First-principles data

When a Zn atom (bonded to 4 O; 3.16 Å from the defect) at interstitial H (charge -1; as H on metal; nearest metals Ga at 1.6 Å, Ga at 2.4 Å, Zn at 3.0 Å, Zn at 3.2 Å and Zn at 3.3 Å) in gallium zinc oxide (amorphous, 1 Ga per 2 Zn) is calculated with DFT-r2SCAN (remark: such values missed their lab check; a learned potential made the glass; usually not the lowest form at this charge; includes a lasting rearrangement of the glass), the ⁶⁷Zn NMR quadrupolar coupling parameter C_Q is 15.3 MHz and the electric field gradient asymmetry parameter is 0.30.

We ran PBE0-D3(BJ)/SMD//B3LYP-D4 on the rupture of the Si–N linkage of the Si(NH2)2-NH moiety in a ring-shaped silicon nitride model cluster, Si(NH2)2NH(SiH2NH)3, by the HF2⁻ ion in water (3 further explicit waters, etchant at 1 mol/L, an alternative to the lowest path found, associative path) (remark: this method missed its lab check; ωB97M-V's Si-N barriers are far below those from measured etch rates) and found that its Δ‡G at 25 °C (greatest increase from the reactants or any preceding local minimum) is 56.5 kJ mol⁻¹.

When the Ta-Y pair (Ta_{Hf}–Y_{Hf}) in ferroelectric orthorhombic HfO2 (in its lowest form at each charge) is calculated with DFT-r2SCAN (remark: the supercell may bias an open shell's anisotropy; not checked against measurements), the lowest principal value of the elastic dipole tensor for q = +1, EF = E_VBM (positive = expansive) is 3.0 eV, the intermediate principal double-force moment of the defect (elastic dipole, positive = expansive), charge +1, Fermi level at the top of the valence band is 4.6 eV and the elastic dipole tensor, max. principal value (q = +1, EF at VBM, > 0 for expansion) is 10.9 eV.

We ran DFT-r2SCAN on an O atom (bonded to 1 In and 2 Ga; 3.31 Å from the defect) at interstitial H (charge -1; as a hydroxyl; nearest metals Zn at 2.7 Å, Ga at 2.7 Å, Ga at 2.9 Å, In at 2.9 Å and Ga at 3.2 Å) in amorphous In-Ga-Zn-O (In:Ga:Zn = 1:3:2) (remark: not checked against measurements; a learned potential made the glass; metals trap two of the electrons, and in HSE06 such forms are almost never as stable as charge +1; without the cell's charged background, about 0.2 eV higher per unit of positive charge; with the core hole its sign may differ) and found that its initial-state chemical shift of the O 1s binding energy from its mean in the defect-free film is -0.31 eV and its O 1s binding energy shift in the initial-state approximation, relative to the same atom without the defect is -0.39 eV.

When oxygen vacancy in amorphous In–Zn–O (In:Zn = 1:5) (150-atom sample no. 5) is calculated with r²SCAN + transition-state theory (remark: a learned potential made the glass; not checked against measurements), the log10 of the diffusion pre-exponential factor D0 in cm²/s, charge state +2, 100 to 400 °C is -0.5.

We ran DFT-HSE06 on the Hf-F pair (Hf_{In}–F_{i}) in monoclinic InGaZnO4 in P2/m (with its cations ordered, on the In site with 6 O neighbours at a mean 2.19 Å, net spin 0 μB at charge +2 and 1 μB at charge +1) (remark: the same atoms are lower as another defect; such barriers missed their lab check, and real ones can be far lower) and found that its classical barrier for hole capture at charge state +1 (configuration-coordinate diagram) is 0.68 eV.

We ran DFT-HSE06 on the B-Mg pair (B_{Si}–Mg_{Si}) in 4H-SiC (on the quasi-cubic site of Si and the quasi-cubic site of Si, net spin 2 μB at charge +1 and 3 μB at charge 0) (remark: the spin is unsure) and found that its mass-weighted lattice relaxation ΔQ between the +1 and 0 charge states is 2.83 amu^½ Å and its maximum displacement of any atom between the q = +1 and q = 0 geometries is 0.41 Å.

We ran PBEsol on HSE06 geometries on Be on In's site in bixbyite In2O3 in Ia-3 (charge 0, spin 1/2, on the In site with 6 O at a mean 2.19 Å, about C1 symmetry, nucleus: In with 6 O at 2.18 to 2.20 Å, 3.7 Å from the atom with the most spin) (remark: a lower, rearranged state exists) and found that its NQCC of ¹¹⁵In is 147 MHz and its site spin magnetisation (Voronoi-cell integration) is -0.001 electrons.

We ran HSE06 at r²SCAN's lattice on the vacancy-H pair (Va_{P}–H_{i}) in InP (charge +2, C3v symmetry) and found that its bond length r(H–In) at the defect centre (64-site cell, one-point Brillouin-zone sampling) is 1.817 Å.

We ran RPBE on rescaled r²SCAN geometries on the bound C–vacancy pair, with the vacancy on the Mo site, in cubic Mo3Si in Pm-3n (C next to 1 Si and 5 Mo, including the vacancy's formation, C taken from diamond, removed Mo referred to the pure element) (remark: not checked against measurements) and found that its solution energy E_sol excluding zero-point energy is 3.31 eV.

When an ordered monolayer of the carboxylic acid C12H25NO2 (R-COOH → RCOO* + ½ H2, R = 11-aminoundecyl) on adsorbate-free Co(0001) surface is calculated with BEEF-vdW on rev-vdW-DF2 geometries (remark: not checked against measurements; a small difference, which magnifies errors), the differential reaction energy per molecule from 3.81 to 4.76 molecules/nm² (negative = favorable) is -1.3 eV and the differential reaction energy per molecule from 4.76 to 5.44 molecules/nm² (negative = favorable) is -0.1 eV.

When the Bi-Bi pair (Bi_{Si}–Bi_{Si}) in Si (net spin 1 μB at charge +1 and 0 μB at charge 0) is calculated with DFT-HSE06 (remark: one charge is never the lowest (negative U); it has rearranged away from the named sites; the pair isn't bound at some charges), the mass-weighted lattice relaxation ΔQ between the +1 and 0 charge states is 14.33 amu^½ Å and the maximum displacement of any atom between the q = +1 and q = 0 geometries is 0.82 Å.